Computed values

When interstitial Li paired with C on the O site in alpha-quartz silicon dioxide [P3$_{2}$21, No. 154] (charge 0, spin 1/2, about C1 symmetry, nucleus: Si with 3 O at 1.61 to 1.62 Å and 1 C at 1.83 Å, 1.83 Å from the atom with the most spin) is calculated with hybrid DFT (HSE06) (remark: the isotropic part lacks core polarization), the ²⁹Si isotropic hyperfine coupling constant is 45.1 MHz and the b(²⁹Si) (A∥ = a + 2b) is -1.25 MHz.

We ran DD-PBE0 on HSE06 geometries on a substitutional Te atom paired with a substitutional Al atom in diamond cubic silicon [Fd-3m, No. 227] (charge 0, spin 1/2, about C3v symmetry, nucleus: Si with 4 Si at 2.36 Å, 4.49 Å from the atom with the most spin, mean of 3 alike) (remark: the cell is far too small for this state; the isotropic part lacks core polarization) and found that its ²⁹Si isotropic hyperfine coupling constant is -21.4 MHz and its b(²⁹Si) (A∥ = a + 2b) is 0.05 MHz.

When Cu on the Si site in 3C-silicon carbide (3C polytype, charge 0, spin 3/2, about Td symmetry, nucleus: Si with 4 C at 1.88 to 1.89 Å, 5.34 Å from the atom with the most spin, mean of 12 alike) is calculated with DD-PBE0 on HSE06 geometries (remark: the isotropic part lacks core polarization), the ²⁹Si isotropic hyperfine coupling constant is 0.52 MHz and the b(²⁹Si) (A∥ = a + 2b) is -0.06 MHz.